First-principles data

When Ni3Cu3InBi (space group Pm) ((001) biaxial strain, ε∥ = +1%, ε⊥ = 0) is calculated with GGA-PBEsol, the mean nearest-neighbour (NN) spacing is 2.555 angstrom, the shortest center-to-vertex distance in the In coordination polyhedron is 2.638 angstrom and the largest In–ligand distance in the first coordination shell is 2.858 angstrom.
We ran GGA-PBE on Sr2ZrPbO6 (space group P4/mmm) (lattice parameters set to Ba2ZrPbO6 values) and found that its mean nearest-neighbour (NN) spacing is 2.291 angstrom and its ⟨dNN⟩ (Sr site, 12-fold coordination) is 3.023 angstrom.
When RuCo2Ni2Si10 (space group R-3m) (+2% biaxial strain in the (0001) plane, other dimensions held) is calculated with GGA-PBEsol, the mean nearest-neighbour (NN) spacing is 2.321 angstrom, the shortest center-to-vertex distance in the Co coordination polyhedron is 2.258 angstrom and the largest Co–ligand distance in the first coordination shell is 2.371 angstrom.
We ran GGA-PBEsol on YSc3InN5 (space group Cm) ((010) biaxial strain, ε∥ = +2%, ε⊥ = 0) and found that its mean nearest-neighbour (NN) spacing is 2.251 angstrom, its shortest center-to-vertex distance in the N coordination polyhedron is 2.203 angstrom and its largest N–ligand distance in the first coordination shell is 2.514 angstrom.
When silver(I) carbonate (space group C2/c) (lattice parameters set to K2CO3 values) is calculated with GGA-PBE, the mean nearest-neighbour (NN) spacing is 1.650 angstrom and the ⟨dNN⟩ (Ag site, 6-fold coordination) is 2.792 angstrom.
We ran r²SCAN on an isolated sheet of ordered MoTe1.5S0.5 (strained +2.4% along both in-plane axes) and found that its mean nearest-neighbour (NN) spacing is 2.583 angstrom, its thickness d from the bottommost to the topmost atom is 3.672 angstrom, its shortest center-to-vertex distance in the S coordination polyhedron is 2.420 angstrom and its largest S–ligand distance in the first coordination shell is 2.455 angstrom.
We ran GGA-PBEsol on HfSiC2 (space group R3m) (+3% biaxial strain in the (0001) plane, other dimensions held) and found that its mean nearest-neighbour (NN) spacing is 2.001 angstrom, its shortest center-to-vertex distance in the Hf coordination polyhedron is 2.114 angstrom and its largest Hf–ligand distance in the first coordination shell is 2.228 angstrom.
We ran DFT-LDA on Y2Si3O9 (space group P63/mcm) (on the lattice of La2Si3O9) and found that its mean nearest-neighbour (NN) spacing is 1.736 angstrom and its ⟨dNN⟩ (Y site, 6-fold coordination) is 2.341 angstrom.
We ran GGA-PBE on ilmenite-type silver bismuthate (lattice parameters set to NaBiO3 values) and found that its mean nearest-neighbour (NN) spacing is 2.187 angstrom and its ⟨dNN⟩ (Ag site, 6-fold coordination) is 2.479 angstrom.
When HfTiO4 (space group Pmmm) (+2% biaxial strain in the (001) plane, other dimensions held) is calculated with r²SCAN, the mean nearest-neighbour (NN) spacing is 2.030 angstrom, the shortest center-to-vertex distance in the Ti coordination polyhedron is 2.015 angstrom and the largest Ti–ligand distance in the first coordination shell is 2.053 angstrom.
When YGaN2 (space group R-3m) (lattice parameters set to ScGaN2 values) is calculated with GGA-PBEsol, the mean nearest-neighbour (NN) spacing is 2.142 angstrom and the ⟨dNN⟩ (Y site, 6-fold coordination) is 2.254 angstrom.
We ran GGA-PBE on ordered In0.25Ga0.5Al0.25P (space group Cm) ((010) biaxial strain, ε∥ = +2%, ε⊥ = 0) and found that its mean nearest-neighbour (NN) spacing is 2.433 angstrom, its shortest center-to-vertex distance in the P coordination polyhedron is 2.396 angstrom and its largest P–ligand distance in the first coordination shell is 2.603 angstrom.
We ran GGA-PBEsol on TiMoRu2 (space group P4/mmm) (lattice parameters set to TiNbRu2 values) and found that its mean nearest-neighbour (NN) spacing is 2.648 angstrom and its ⟨dNN⟩ (Mo site, 14-fold coordination) is 2.887 angstrom.
When GaSc2B3Sb6 (space group P3m1) (lattice parameters set to GaAl2B3Sb6 values) is calculated with r²SCAN, the mean nearest-neighbour (NN) spacing is 2.376 angstrom and the ⟨dNN⟩ (Sc site, 4-fold coordination) is 2.707 angstrom.
When VTaO4 (space group P-4m2) (lattice parameters set to LuTaO4 values) is calculated with GGA-PBE, the mean nearest-neighbour (NN) spacing is 2.006 angstrom and the ⟨dNN⟩ (V site, 4-fold coordination) is 2.037 angstrom.
We ran GGA-PBE on KLaTi2O6 (space group Fm-3m) (lattice parameters set to KLaHf2O6 values) and found that its mean nearest-neighbour (NN) spacing is 2.235 angstrom and its ⟨dNN⟩ (Ti site, 6-fold coordination) is 2.064 angstrom.
When TaSiC2 (space group P3m1) (-3.6% uniaxial strain along [0001], other dimensions held) is calculated with GGA-PBEsol, the mean nearest-neighbour (NN) spacing is 1.926 angstrom, the shortest center-to-vertex distance in the C coordination polyhedron is 1.834 angstrom and the largest C–ligand distance in the first coordination shell is 2.107 angstrom.
When SnSe (space group Fm-3m) (on the lattice of GeSe) is calculated with r²SCAN, the mean nearest-neighbour (NN) spacing is 2.809 angstrom and the ⟨dNN⟩ (Sn site, 6-fold coordination) is 2.809 angstrom.
When ordered In0.25Ga0.75As0.75Sb0.25 (space group Amm2) (sheared by +1.5% between the [010] and [100] axes) is calculated with GGA-PBEsol, the mean nearest-neighbour (NN) spacing is 2.501 angstrom, the shortest center-to-vertex distance in the Ga coordination polyhedron is 2.461 angstrom and the largest Ga–ligand distance in the first coordination shell is 2.639 angstrom.
We ran GGA-PBEsol on an isolated sheet of HfVSe4 (+1% uniaxial strain along the shortest lattice vector, other dimensions fixed) and found that its mean nearest-neighbour (NN) spacing is 2.543 angstrom, its thickness d from the bottommost to the topmost atom is 3.212 angstrom, its shortest center-to-vertex distance in the Hf coordination polyhedron is 2.628 angstrom and its largest Hf–ligand distance in the first coordination shell is 2.630 angstrom.
We ran DFT-LDA on an isolated sheet of ReSSe and found that its mean nearest-neighbour (NN) spacing is 2.415 angstrom, its thickness d from the bottommost to the topmost atom is 3.423 angstrom, its unit-cell edge length a is 3.042 angstrom and its ⟨dNN⟩ (Re site, 6-fold coordination) is 2.455 angstrom.
When Ta5W5N12 (space group P321) (sheared by +4.5% between the [11-20] and [1-100] axes) is calculated with GGA-PBEsol, the mean nearest-neighbour (NN) spacing is 2.085 angstrom, the shortest center-to-vertex distance in the W coordination polyhedron is 2.062 angstrom and the largest W–ligand distance in the first coordination shell is 2.260 angstrom.
We ran GGA-PBEsol on an isolated sheet of nickel(II) oxide and found that its mean nearest-neighbour (NN) spacing is 1.889 angstrom, its thickness d from the bottommost to the topmost atom is 0.000 angstrom, its unit-cell edge length a is 2.671 angstrom and its ⟨dNN⟩ (Ni site, 4-fold coordination) is 1.889 angstrom.
We ran GGA-PBE on an isolated sheet of HfPt2SSe5 (+2% uniaxial strain along the shortest lattice vector, other dimensions fixed) and found that its mean nearest-neighbour (NN) spacing is 2.527 angstrom, its thickness d from the bottommost to the topmost atom is 3.155 angstrom, its shortest center-to-vertex distance in the Hf coordination polyhedron is 2.534 angstrom and its largest Hf–ligand distance in the first coordination shell is 2.758 angstrom.
When ordered GaSe0.875S0.125 (space group P3m1) ((0001) biaxial strain, ε∥ = +1%, ε⊥ = 0) is calculated with PBE+D3(BJ), the mean nearest-neighbour (NN) spacing is 2.457 angstrom, the shortest center-to-vertex distance in the Ga coordination polyhedron is 2.403 angstrom and the largest Ga–ligand distance in the first coordination shell is 2.483 angstrom.
When ordered GaSe0.5S0.5 (space group P-6m2) ((0001) biaxial strain, ε∥ = -3.6%, ε⊥ = 0) is calculated with r²SCAN+rVV10, the mean nearest-neighbour (NN) spacing is 2.355 angstrom, the shortest center-to-vertex distance in the Ga coordination polyhedron is 2.314 angstrom and the largest Ga–ligand distance in the first coordination shell is 2.428 angstrom.
We ran GGA-PBEsol on disodium oxide (space group Pn-3m) (lattice parameters set to Ag2O values) and found that its mean nearest-neighbour (NN) spacing is 2.042 angstrom and its ⟨dNN⟩ (Na site, 2-fold coordination) is 2.042 angstrom.
When VWO4 (space group Cmmm) (lattice parameters set to NbWO4 values) is calculated with GGA-PBEsol, the mean nearest-neighbour (NN) spacing is 2.020 angstrom and the ⟨dNN⟩ (V site, 6-fold coordination) is 2.028 angstrom.
We ran GGA-PBE on layered perovskite potassium tetrafluoronickelate (sheared by +3% between the [100] and [001] axes) and found that its mean nearest-neighbour (NN) spacing is 2.212 angstrom, its shortest center-to-vertex distance in the Ni coordination polyhedron is 2.024 angstrom and its largest Ni–ligand distance in the first coordination shell is 2.033 angstrom.
We ran GGA-PBE on ordered AlP0.5As0.5 (space group P-4m2) (sheared by +5.4% between the [100] and [001] axes) and found that its mean nearest-neighbour (NN) spacing is 2.399 angstrom, its shortest center-to-vertex distance in the P coordination polyhedron is 2.379 angstrom and its largest P–ligand distance in the first coordination shell is 2.431 angstrom.
When GaBNP (space group Amm2) (on the lattice of AlBNP) is calculated with r²SCAN+rVV10, the mean nearest-neighbour (NN) spacing is 1.770 angstrom and the d_avg (Ga site to first-shell neighbours) is 1.746 angstrom.
When ordered Hf0.5Ti0.5Si (space group P2_1/m) (ε = -2.4% along [100], all other strain components zero) is calculated with GGA-PBE, the mean nearest-neighbour (NN) spacing is 2.514 angstrom, the shortest center-to-vertex distance in the Ti coordination polyhedron is 2.591 angstrom and the largest Ti–ligand distance in the first coordination shell is 2.807 angstrom.